Crystal  Space group  Case  experiment  Method  Remark  Result
ordered In0.25Ga0.75S  P3m1, #156  -  -  rev-vdW-DF2  -  hole mass (harmonic mean over directions) 0.356 m_e
ScAgTi2O6  I-42m  -  -  GGA-PBE  -  hole mass (harmonic mean over directions) 1.737 m_e
Cs2SnBrClI4  I4mm, #107  -1.5% biaxial strain in the (001) plane  -  r²SCAN  doubtful  hole mass (harmonic mean over directions) 0.781 m_e
In4Al3P7  R3m, #160  -  -  PBE+D3(BJ)  -  hole mass (harmonic mean over directions) 0.231 m_e
ordered GaSe0.25S0.75  P3m1, #156  -0.8% biaxial strain in the (0001) plane  -  PBE+D3(BJ)  -  hole mass (harmonic mean over directions) 0.366 m_e; energy relative to the unstrained cell 1.377 meV/atom; mean in-plane stress, positive in tension -1.061 GPa
8H-SiC  -  -  SiC (6H, P63mc): hole mass 1 m_e (p-type, Hall measurements)  GGA-PBEsol  -  hole mass (harmonic mean over directions) 0.627 m_e
Pb2OF5  C2/m, #12  on the lattice of Sn2OF5  -  LDA  doubtful  hole mass (harmonic mean over directions) 2.380 m_e
Cd4HfSnO8  P2/m, #10  -  -  SCAN  doubtful  hole mass (harmonic mean over directions) 1.486 m_e
tetragonal NaNbO3  P4/mbm, #127  +2% biaxial strain in the (110) plane, other dimensions held  -  GGA-PBEsol  doubtful  hole mass (harmonic mean over directions) 1.626 m_e
thortveitite-type In2Si2O7  -  -  -  LDA  doubtful  hole mass (harmonic mean over directions) 1.981 m_e
ordered Cd0.5Zn0.5Te  R3m, #160  +2% biaxial strain in the (0001) plane  -  PBE+rVV10L  -  hole mass (harmonic mean over directions) 0.202 m_e
SrCdS2O8  Amm2  -  -  GGA-PBEsol  doubtful  hole mass (harmonic mean over directions) 3.784 m_e
Pb2P2O7  P21/c, #14  +4.5% biaxial strain in the (001) plane  -  GGA-PBEsol  -  hole mass (harmonic mean over directions) 1.270 m_e; energy relative to the unstrained cell 10.01 meV/atom; mean in-plane stress, positive in tension 2.224 GPa
H4NF  P63mc  -  -  r²SCAN  doubtful  hole mass (harmonic mean over directions) 7.235 m_e
CHf2O6  C2, #5  -  -  mBJ  -  hole mass (harmonic mean over directions) 2.916 m_e
Ga2AlPAs2  Cm  +2% biaxial strain in the (001) plane, other dimensions held  -  GGA-PBE  -  hole mass (harmonic mean over directions) 0.160 m_e
MgCd2ZnTe4  P3m1, #156  -  -  GGA-PBEsol  -  hole mass (harmonic mean over directions) 0.228 m_e; shear modulus (Hill average) 14.16 GPa; Young's modulus (Hill average) 38.09 GPa; elastic constant C11 60.27 GPa; elastic constant C12 32.77 GPa
PbZrO3  Amm2, #38  -  -  GLLB-SC  -  hole mass (harmonic mean over directions) 0.701 m_e
Ba2PbTiO6  Fm-3m  -  -  GGA-PBEsol  doubtful  hole mass (harmonic mean over directions) 1.120 m_e
Sc2Se3  Pnma  +2% biaxial strain in the (100) plane  -  r²SCAN  -  hole mass (harmonic mean over directions) 0.477 m_e; energy relative to the unstrained cell 6.427 meV/atom; mean in-plane stress, positive in tension 2.424 GPa
Zn3S2Se  Cm, #8  -2.4% uniaxial strain along [100], other dimensions held  -  GGA-PBEsol  -  hole mass (harmonic mean over directions) 0.366 m_e; energy relative to the unstrained cell 5.019 meV/atom; uniaxial stress, positive in tension -3.120 GPa
CdZn5S6  P3m1, #156  -  -  GLLB-SC  -  hole mass (harmonic mean over directions) 0.650 m_e
ordered InP0.8As0.2  I-4, #82  -  -  WC  -  hole mass (harmonic mean over directions) 0.073 m_e
Sr2SnZrO6  Amm2, #38  -  -  vdW-DF-C09  -  hole mass (harmonic mean over directions) 1.348 m_e